Calculated properties

Crystal; Space group; Case; expt.; Method; Result
body-centered cubic V; -; started as R-3m; shear modulus = 47.41 GPa (298 K, quasi-isotropic), Young's modulus = 130 GPa (bcc), C11 = 228.7 GPa (cubic, single crystal, 300 K), C12 = 118.7 GPa (single crystal, 298 K, adiabatic); r2SCAN meta-GGA; "density of electronic states g(E) within roughly 0.2 eV on either side of the Fermi level 1.702 states/eV per atom; mean Fermi velocity ⟨v_F⟩ 4.092 10⁵ m/s; Voigt–Reuss–Hill shear modulus 33.90 GPa; Young's modulus E in the Hill approximation 96.09 GPa; second-order elastic constant C11 282.4 GPa; second-order elastic constant C12 149.8 GPa"
LaPRu; P4/nmm, tetragonal; -; -; HISS; density of electronic states g(E) within roughly 0.2 eV on either side of the Fermi level 0.239 states/eV per atom
GeV5; Cmmm, orthorhombic; -; -; r2SCAN+SOC; density of electronic states g(E) within roughly 0.2 eV on either side of the Fermi level 0.822 states/eV per atom
CdSiN2; I-4m2; -; -; rev-vdW-DF2; density of electronic states g(E) within roughly 0.2 eV on either side of the Fermi level 0.118 states/eV per atom
AsFe5; Cmmm, orthorhombic; -; -; rMS-RPBEl; "density of electronic states g(E) within roughly 0.2 eV on either side of the Fermi level 0.718 states/eV per atom; spin polarisation of the electronic states near the Fermi level -11.42 %; largest single-site spin moment (m_max) 2.464 μB"
Cu2InNi; P4/mmm, tetragonal; -; -; LDA (VWN); "density of electronic states g(E) within roughly 0.2 eV on either side of the Fermi level 0.484 states/eV per atom; mean Fermi velocity ⟨v_F⟩ 5.961 10⁵ m/s"
C49 Si2Zr; -; +3% uniaxial strain along [100], other dimensions held; -; HSE06 hybrid DFT; "density of electronic states g(E) within roughly 0.2 eV on either side of the Fermi level 0.264 states/eV per atom; E(ε) − E(0) 11.50 meV atom⁻¹; longitudinal stress in uniaxial tension (+) or compression (−) 6.953 GPa"
Pd; Fm-3m; -; plasma energy = 5.5 eV; DFT (PBEsol); "density of electronic states g(E) within roughly 0.2 eV on either side of the Fermi level 2.200 states/eV per atom; mean Fermi velocity ⟨v_F⟩ 2.977 10⁵ m/s; intraband plasma frequency ω_p (isotropic average) 7.488 eV; orientationally averaged ρλ figure of merit 4.048 10⁻¹⁶ Ω m²"